Calculated properties

| crystal | symmetry | functional | net magnetic moment μ [μB/atom] |
|---|---|---|---|
| Al2CaPt3 | P6/mmm, No. 191 | DFT (PBE) | 0.00 |
| BaCoF6Tl | F-43m, No. 216 | r²SCAN+U | 0.00 |
| Zn4SbPI2 | Pc | r²SCAN+rVV10 | 0.00 |
| Cl6CsHfK | P63mc, No. 186 | r2SCAN meta-GGA | 0.00 |
| As2HfK2Ni | P-4m2, No. 115 | r²SCAN+rVV10 | 0.00 |
| Re | R-3m, No. 166 | r2SCAN meta-GGA | 0.00 |
| monoclinic As2Zn | - | HSE06 hybrid DFT | 0.00 |
| GeHfTe4 | Pmn21, No. 31 | HSE06+D3 | 0.00 |
| C2CoPa | Amm2, No. 38 | r2SCAN meta-GGA | 0.00 |
| AsO5V | P4/n, No. 85 | r²SCAN+rVV10 | 0.00 |
| GaS2Y | R-3m, No. 166 | HSE06 hybrid DFT | 0.00 |
| Ba2Cu11Mg4 | P-3m1, No. 164 | r2SCAN meta-GGA | 0.00 |